According to r²SCAN, against HSE06's band edges, substitutional Mg on the Al site in ordered Ga0.125Al0.875N in No. 8 has an energy of the defect's acceptor level (E_VBM = 0) of 1.03 eV, an ionization energy of the deepest defect level, measured from the nearer band edge of 1.03 eV, a defect emission peak energy of 3.60 eV and a classical capture barrier of 5.36 eV.
According to r²SCAN+rVV10, against HSE06's band edges, substitutional Cu on the Zn site in ordered ZnTe0.8Se0.2 in No. 156 has an energy of the defect's acceptor level (E_VBM = 0) of 0.63 eV and an ionization energy of the deepest defect level, measured from the nearer band edge of 0.63 eV.
According to r²SCAN, against HSE06's band edges, substitutional Mn on the Hf site in Hf7SiO16 in No. 1 has an energy of the defect's acceptor level (E_VBM = 0) of 2.58 eV.
According to a hydrogen-like model (on r²SCAN+rVV10's band mass), substitutional Ga on the Si site in Ag2SiSe3 in No. 36 (remark: a hydrogen-like estimate) has an energy of the defect's acceptor level (E_VBM = 0) of 0.11 eV and an ionization energy of the deepest defect level, measured from the nearer band edge of 0.11 eV.
At the r²SCAN+rVV10, against HSE06's band edges level, substitutional Sn on the Sb site in ordered InSb0.75As0.25 in No. 215 shows an energy of the defect's acceptor level (E_VBM = 0) of 0.07 eV and an ionization energy of the deepest defect level, measured from the nearer band edge of 0.07 eV.
At the r²SCAN+rVV10, against HSE06's band edges level, substitutional Fe on the Ga site in Ga4SnSb2Se in No. 121 shows an energy of the defect's acceptor level (E_VBM = 0) of 0.34 eV and an ionization energy of the deepest defect level, measured from the nearer band edge of 0.33 eV.
According to a hydrogen-like model (on r²SCAN's band mass), substitutional C on the As site in Zn2Si2SbAs3 in No. 5 (remark: a hydrogen-like estimate) has an energy of the defect's acceptor level (E_VBM = 0) of 0.02 eV and an ionization energy of the deepest defect level, measured from the nearer band edge of 0.02 eV.
According to r²SCAN+rVV10, against HSE06's band edges, substitutional Cr on the Sb site in ordered Sb2Se1.5S1.5 in No. 26 has an energy of the defect's acceptor level (E_VBM = 0) of 1.20 eV, a defect emission peak energy of 0.74 eV and a classical capture barrier of 0.30 eV.
According to r²SCAN+rVV10, against HSE06's band edges, substitutional Au on the Zn site in zinc telluride (ZnTe) in No. 181 has an energy of the defect's acceptor level (E_VBM = 0) of 0.09 eV and an ionization energy of the deepest defect level, measured from the nearer band edge of 0.09 eV.
According to r²SCAN+rVV10, against HSE06's band edges, substitutional C on the Se site in ordered W0.75Mo0.25Se2 in No. 187 has an energy of the defect's acceptor level (E_VBM = 0) of 0.98 eV and an ionization energy of the deepest defect level, measured from the nearer band edge of 0.45 eV.
At the r²SCAN+rVV10, against HSE06's band edges level, a vacant K site in K3OI in No. 221 shows an energy of the defect's acceptor level (E_VBM = 0) of 1.02 eV and an ionization energy of the deepest defect level, measured from the nearer band edge of 1.02 eV.
According to a hydrogen-like model (on r²SCAN+rVV10's band mass), interstitial F in Ag3Hg2In3Te8 in P-4 (remark: a hydrogen-like estimate) has an energy of the defect's acceptor level (E_VBM = 0) of 0.02 eV and an ionization energy of the deepest defect level, measured from the nearer band edge of 0.02 eV.
At the r²SCAN, against HSE06's band edges level, substitutional Co on the In site in Cu2InAlSeS3 in No. 1 shows an energy of the defect's acceptor level (E_VBM = 0) of 0.79 eV and an ionization energy of the deepest defect level, measured from the nearer band edge of 0.79 eV.
According to r²SCAN+rVV10, against HSE06's band edges, substitutional Ag on the Mg site in ordered Mg0.5Zn0.5Se in No. 115 has an energy of the defect's acceptor level (E_VBM = 0) of 1.14 eV and an ionization energy of the deepest defect level, measured from the nearer band edge of 1.14 eV.
At the a hydrogen-like model (on r²SCAN+rVV10's band mass) level, P on Te's site in Ge4TeSe3 in Pmn21 (remark: a hydrogen-like estimate) shows an energy of the defect's acceptor level (E_VBM = 0) of 0.00 eV and an ionization energy of the deepest defect level, measured from the nearer band edge of 0.00 eV.
According to r²SCAN+rVV10, against HSE06's band edges, substitutional Ni on the Ga site in CuAu-ordered In0.5Ga0.5Sb in No. 115 has an energy of the defect's acceptor level (E_VBM = 0) of 0.06 eV and an ionization energy of the deepest defect level, measured from the nearer band edge of 0.06 eV.